Calculated properties

At the ωB97M-V//ωB97X-D3(BJ) level, the gas-phase reaction MoCl5 + SiF(OSiH3)3 → MoCl4F + SiCl(OSiH3)3 (second reactant: a molecular model of a fluoride; surface modeled: silica) (remark: not checked against measurements) shows a 298 K reaction enthalpy of 33.7 kJ mol⁻¹, a Gibbs free energy of reaction at 100 °C and 1 bar of 27.4 kJ mol⁻¹, a Gibbs free energy of reaction at 200 °C and 1 bar of 26.0 kJ mol⁻¹, a Gibbs free energy of reaction at 300 °C and 1 bar of 24.7 kJ mol⁻¹ and a Gibbs free energy of reaction at 400 °C and 1 bar of 23.5 kJ mol⁻¹. At the PBE0-D3(BJ)//ωB97X-D3(BJ) level, the gas-phase dissociative electron attachment e⁻ + TiCpBr2 → TiBr2 + Cp⁻ (remark: not checked against measurements) shows a minimum energy thermochemically required for the reaction at 0 K of 2.25 eV.